First-principles data

## PbSnO2 in #99
rev-vdW-DF2 results
a: 3.921 Å
unit cell dimension c: 4.938 Å
ρ: 7.830 g/cm3
average nearest-neighbor distance: 2.259 Å
mean interlayer d-spacing: 4.938 Å

## Sn3GeS6Se2 in C2/m
DFT (LDA) results
formation energy: -0.4 eV/atom

## ordered Mg0.5Zn0.5O in #59
DFT-PBE results
cell volume per atom: 10 Å^3/atom

## ordered YRe2Si0.5Ge0.5C in #38
TPSS results
mean density of states in a window of roughly ±0.4 eV centred on E_F: 0.506 states/eV per atom

## LaCu2Si2 in #139, (1 0 0) facet, d_slab = 4.1 Å
DFT-PBEsol results
average nearest-neighbor distance: 2.467 Å
film thickness measured between the outermost atomic centers: 2.115 Å
minimum distance between any two atoms: 2.337 Å

## In2AlP3 in #156, (11-20) facet, d_slab = 8.1 Å
DFT-r2SCAN results
IP: 5.7 eV

## InGaO3 II, neutral native Ga interstitial, 30 atoms/cell
DFT-PBEsol results
largest atomic shift in the host crystal: 1.639 Å

## HfN in #194, (10-10) facet, d_slab = 8.1 Å
RPBE results
E_vac − E_F: 3.6 eV
experimental value: HfN (Fm-3m): work function 3.7 eV